Ta2C3(3 2 1) [I-43d, #220] by r²SCAN (remark: perhaps lowered by a distortion) -> surface energy 1.07 J/m²